DFT results

We ran HISS on a v_Si-Bi_Si pair in diamond cubic Si (space group Fd-3m) (N↑ − N↓ equivalent to 1 μB at q = 0 and 2 μB at q = -1) (remark: the spin is unsure; may be a broken-symmetry spin state) and found that its mass-weighted lattice relaxation ΔQ between the 0 and -1 charge states is 1.89 amu^½ Å and its maximum ionic displacement between the 0 and -1 charge states is 0.17 Å.
When the 10 non-hydroxyl O atoms (those within 4 Å of the defect) at interstitial H (charge -1; as a hydroxyl; nearest metals Zn at 2.4 Å, Zn at 2.5 Å, In at 2.6 Å, Zn at 3.0 Å and Ga at 3.4 Å) in amorphous InGaZnO4 is calculated with r2SCAN meta-GGA (remark: not checked against measurements; a learned potential made the glass; metals trap two of the electrons, and in HSE06 such forms are almost never as stable as charge +1; without the cell's charged background, about 0.2 eV higher per unit of positive charge), the mean initial-state chemical shift in O 1s binding energy with respect to the same sites in the defect-free host is -0.25 eV.
When the reaction [C4H4N]* + HfCl4 → Cl* + [C4H4N]HfCl3* at a full inhibitor layer of pyrrole (bound by pyrrole → C4H4N* + ½ H2; 4.0 per nm²) on clean (111) facet of Cu (1.48 nm² surface unit cell, gas-phase pressure of 10 Pa) is calculated with transition-state theory on optB88-vdW//r2SCAN+rVV10 (remark: not checked against measurements; an unconfirmed saddle; with estimated vibrations), the Arrhenius activation energy of the surface reaction starting from the adsorbed state at 250 °C is 0.32 eV, the log10 of the rate constant from the adsorbed state in s⁻¹ at 250 °C is 10.1, the log10 of the reverse rate constant in s⁻¹ at 250 °C is 2.2 and the log10 γ (γ = reaction probability per collision) at 250 °C is 0.0.
When the perfect dislocation of 60° character in AlAs (space group F-43m) (Burgers vector 1/2⟨110⟩, line along ⟨110⟩, glide plane (111), core structure: glide set, with a 5/7 ring and a single period, dipole array with cores 20 Å apart) is calculated with r2SCAN meta-GGA (remark: not checked against measurements), the mean core energy of the Al and As cores for a core radius of one Burgers vector is 0.410 eV/Å, the E/L (core + elastic), Al/As core average is 1.042 eV/Å, the pre-logarithmic factor of the dislocation elastic energy is 0.446 eV/Å and the average excess volume per unit length of the Al-core and As-core dislocations is 0.6 Å³/Å.
We ran harmonic transition-state theory on optB88-vdW//rev-vdW-DF2 on the elementary step AlCl2I* + * → AlCl2* + I* on θ-CuAl2(001) with Al termination (remark: the same calculation in rev-vdW-DF2 missed its lab check on barriers) and found that its log10 kf(200 °C) in s⁻¹ is 9.2, its log10 kf(300 °C) in s⁻¹ is 9.8, its log10 kf(400 °C) in s⁻¹ is 10.2, its log10 of the reverse reaction rate per site in s⁻¹ at unit coverages and 300 °C is 10.0 and its common logarithm of the reaction probability per molecule striking the surface from the gas at 300 °C is 0.0.
We ran r2SCAN+rVV10 on the reaction Si-N + H2O → Si-OH + H-N of one molecule with one Si-N bond in amorphous SiBCN containing 8 atomic percent hydrogen (modeled as Si28B24N54C8H10) (FS of the reaction at a single 1.84 Å bond chosen for low ETS, 4 N around the attacked Si and 3 Si around the leaving N, its other bonds at 108° and 129° to this one) (remark: the glass is a bond-switching model) and found that its Si–N distance (attacked atom to leaving atom) is 3.25 Å, its Si–O distance (attacked atom to the molecule's O) is 1.66 Å, its separation between the incoming molecule's O and the transferred H is 1.88 Å and its distance d(N–H) between the leaving and transferred atoms is 1.01 Å.
We ran LAK on r2SCAN geometries on an O atom (bonded to 2 In, 1 Ga and 1 Zn; 3.97 Å from the defect) at an O vacancy holding one H (charge -1; as H on metal; the missing O was bonded to 1 In and 2 Ga; nearest metals Ga at 1.9 Å, In at 2.0 Å, Ga at 2.7 Å, Zn at 3.1 Å and Zn at 3.3 Å) in amorphous mixed oxide of indium, gallium and zinc in the atomic proportions 2:1:1 (remark: such values missed their lab check; a learned potential made the glass; it may ionize in a larger cell; metals trap two of the electrons, and in HSE06 such forms are almost never as stable as charge +1) and found that its C_Q (e²qQ/h) of ¹⁷O is 1.73 MHz.
We ran r2SCAN with semicore states on an O atom (bonded to 3 Ga at 1.86 to 1.91 Å) (the higher in coupling of 2 such) in non-crystalline Ga-Zn oxide of metal composition Ga:Zn = 2:1 (defect-free, melt-quenched sample 2) (remark: such values missed their lab check; a learned potential made the glass) and found that its C_Q (e²qQ/h) of ¹⁷O is 5.69 MHz.
When cleavage on the (110) plane of SiC (space group F-43m) (cut between atomic planes 1.54 Å apart, with Si and C outermost on both sides) is calculated with r2SCAN meta-GGA, the normal traction Tn at rigid opening δ = 1.4 Å is 30.7 GPa, the normal traction Tn at rigid opening δ = 1.9 Å is 13.9 GPa, the normal traction Tn at rigid opening δ = 2.6 Å is 4.01 GPa and the normal traction Tn at rigid opening δ = 3.6 Å is 0.79 GPa.
We ran HSE06 (relaxed in HSE06) on a single F-for-O substitution in an amorphous oxide with cation composition In:Ga:Zn = 4:1:1 (O site originally coordinated by Ga (1.98 Å) and three In (2.11, 2.23 and 2.43 Å)) (remark: a learned potential made the glass; not checked against measurements; one site in one model) and found that its O vacancy filling energy relative to ½F2 (q = +2 empty, q = +1 filled, EF at the CBM, negative if exothermic) is -4.26 eV.
We ran rev-vdW-DF2//r2SCAN+rVV10 on the etch step *ZnF2 + HCl(g) → *ZnF2-Cl + H (on 1 F) (HCl splitting its H-Cl bond) on fluorinated wurtzite ZnO(0001), with 5.6 bridging F per nm² (1.08 nm² surface cell) (remark: not checked against measurements; other bonds change too; the polar slab has an unscreened field; the product isn't quite the equation's) and found that its energy of reaction (infinitely separated reactants to product) is -1.03 eV.
We ran PBE0-D3(BJ)//ωB97X-D3(BJ) on the gas-phase dissociation GeCl3(Me-amd) → GeCl2(Me-amd) + Cl (Me-amd: N,N'-dimethylacetamidinato) (remark: not checked against measurements) and found that its D_0 is 3.70 eV.